DFT results

a-InGaZnO4 cooled at a rate of 270 × 10¹² K/s, Ga atom (bonded to 4 O; 3.69 Å from the defect) at interstitial H (charge -1; as H on metal; nearest metals Zn at 1.6 Å, Zn at 1.8 Å, In at 2.7 Å, Zn at 3.2 Å and Zn at 3.6 Å); LAK on r²SCAN geometries (remark: such values missed their lab check; a learned potential made the glass; the structure isn't a minimum in HSE06; usually not the lowest form at this charge); quadrupole coupling C_Q of ⁷¹Ga: 17.8 MHz